Computed values

compound, case, theory, remark, initial-state O 1s core-level shift ΔEB with respect to the perfect crystal for the atom at 2.6 Å from the defect centre [eV], "O 1s binding energy shift from the defect-free crystal in the initial-state approximation, for one atom 2.7 Å from the defect centre (lower value of 2 site types at this distance) [eV]", "initial-state ΔEB(O 1s) w.r.t. perfect crystal (one atom at r = 2.7 Å from defect center, higher-valued of 2 site types at this r) [eV]", initial-state O 1s core-level binding energy shift relative to pristine bulk for an atom 2.9 Å from the defect center (3rd highest value among 3 inequivalent site types at that distance) [eV], initial-state O 1s core-level binding energy shift relative to the pristine crystal for an atom 2.9 Å from the defect center (2nd highest value among 3 inequivalent site types at that distance) [eV], "initial-state O 1s core-level binding-energy shift relative to the perfect crystal (single atom 2.9 Å from the defect center, highest value among 3 inequivalent sites at that distance) [eV]"
monoclinic HfO2, "bromine substituting for oxygen, charge state -1, at the O site coordinated by 3 Hf at 2.04–2.14 Å", r2SCAN, such values missed their lab check, -0.39, -0.31, -0.01, -0.36, -0.10, 0.05